First-principles data

MoV7Sr16O32 [#2] was studied in r2SCAN+U, where its net moment equals 0.00 μB per atom.

Ni2UGe2 [#139] was studied in r2SCAN+rVV10, where its net moment equals 0.00 μB per atom.

Within r²SCAN, HgRhLu2 [#123] is found to have a net moment of 0.00 μB per atom.

NiGa2Se4 [P-3m1] was studied in r2SCAN+rVV10, where its net moment equals 0.00 μB per atom.

Pr7HfNi8Bi8 [F-43m] was studied in HSE (remark: 4f moments left out), where its net moment equals 0.00 μB per atom.

Within r2SCAN+U, TlNi8B15O32 [P1] is found to have a net moment of 0.00 μB per atom.

Within r2SCAN+U+rVV10, LiNbO3-type manganese titanate is found to have a net moment of 0.00 μB per atom.

orthorhombic PdTi martensite was studied in r²SCAN (remark: the magnetic order is undecided), where its net moment equals 0.00 μB per atom.